DFT results

ωB97X-D3(BJ) gives an intermediate of the gas-phase ligand exchange Cu(P(CH3)3)Cp + Al(CH3)3 → Cu(P(CH3)3)(CH3) + Al(CH3)2Cp (singlet, with both the old and the new bonds) a distance between the Al and C atoms that become bonded in the reaction of 2.17 Å and an aluminum-carbon bond order from Mayer analysis for the bond that the reaction forms of 0.72.
optB88-vdW//rev-vdW-DF2 predicts that the reaction CH2CHCHCH* → CHCHCHCH* + H* on Al-terminated Ni2Al3(10-11) (remark: the same calculation in rev-vdW-DF2 missed its lab check) has an activation energy from the adsorbed reactant of 1.33 eV.
PBEsol on r2SCAN+rVV10 geometries predicts that an unsupported 6-cation-layer (001) slab cleaved from ferroelectric o-ZrO$_{2}$ (Pca21) (polar axis along c, 1×2 supercell (53 Å²) with 2 OH⁻ adsorbed on the positive surface and 2 H⁺ on the negative surface, 1 Be substituting for Zr and 1 oxygen vacancy, dopants in the outermost cation layer of the negative polar surface) (remark: not checked against measurements; sensitive to the arrangement of H) has a vacuum-level offset of the doped film minus that of the undoped film (positively polarized surface relative to negatively polarized surface) of -0.30 eV.
harmonic transition-state theory on optB88-vdW//rev-vdW-DF2 predicts that *CHCCHCHO → *CHCCHCO + *H over Rh(100) (remark: the same calculation in rev-vdW-DF2 missed its lab check on barriers) has a base-10 logarithm of the forward reaction rate constant in s⁻¹ at 200 °C of 8.0, a base-10 logarithm of the forward reaction rate constant in s⁻¹ at 300 °C of 9.0, a base-10 logarithm of the forward reaction rate constant in s⁻¹ at 400 °C of 9.8 and a log10 of the reverse rate constant in s⁻¹ at 300 °C, per site at unit coverages of 7.3.
ωB97X-D3(BJ) gives the AlH$_{2}$Cl···SiH$_{3}$Cl product complex formed by gas-phase ligand exchange between AlHCl$_{2}$ and SiH$_{4}$ (spin singlet) a relative entropy at 298 K and 1 bar (vs. separated reactants) of -124.5 J/(mol K) and a Hirshfeld charge of the first reactant fragment of -0.04 e.
PBEsol on r2SCAN geometries predicts that a substitutional Cd impurity at the Si site (Cd$_{Si}$) in Ti$_{5}$Si$_{3}$ [P6$_{3}$/mcm] (element-rich limits at μ$_{i}$ = μ$_{i}$(pure element) or where a vacancy formation energy reaches zero, other compounds neglected) (remark: not checked against measurements) has a solution energy of Cd under Ti-rich conditions, relative to bulk Cd of 0.77 eV and a solution energy of Cd under Si-rich conditions, relative to bulk Cd of 3.01 eV.
PBEsol gives tetragonal (P42/nmc) HfO2 with Lu on 6.25% of the cation sites and compensating vacancies on 1.56% of the O sites (clamped to the polar phase's (001) plane at -2% biaxial strain, in its own lowest orientation, one quasi-random Hf30Lu2O63 cell) (remark: the same calculation in r2SCAN+rVV10 missed its lab check) an energy relative to the polar orthorhombic Pca2_1 film of 35.5 meV per formula unit.
HSE06 on r2SCAN+rVV10 geometries predicts that V-doped 2H-MoSe$_{2}$ (P63/mmc) with 4.17% of Mo sites substituted (6.7×10²⁰ cm⁻³) (periodically doped bulk layered solid, neutral dopants, cell held at the pristine r2SCAN+rVV10 size and shape, no spin-orbit interaction) (remark: this method missed its lab check; the sampled k-points may miss some valleys) has a hole optical effective mass of 0.957 m_e and an unscreened plasma frequency of 0.985 eV.